Calculated properties

Within PET-OMat-S (machine-learned potential), NiCa2H4 (space group Cmmm, No. 65) is found to have a shear modulus (Hill average) of 27.34 GPa, a Young's modulus (Hill average) of 67.27 GPa, a Poisson's ratio (Hill average) of 0.230, a longitudinal speed of sound in a polycrystal of 5.376 km/s, a transverse speed of sound in a polycrystal of 3.182 km/s and an elastic Debye temperature of 451.5 K.
Within PBE, TlBr (space group F-43m, No. 216) is found to have an electron effective mass of 0.71 m_e. In the lab, TlBr (phase not stated) shows an electron mass of 0.525 m_e (polaron mass, at 5 K or lower, cyclotron resonance).
Within PBEsol, ordered Mg0.5Zn0.5Sn0.5Ge0.5O3 (space group R3, No. 146) (at 6 GPa) is found to have a change in volume of -3.415 %.
Within PBE, Cu3Ni2Co (space group Pmmm, No. 47) (uniaxial [010] strain of -1%) is found to have a lattice constant a of 2.539 Å, a lattice constant b of 3.498 Å, a lattice constant c of 7.690 Å, a density of 8.922 g/cm³, a mean distance to the nearest neighbour of 2.495 Å and a shortest distance from Cu to its first shell of neighbours of 2.527 Å.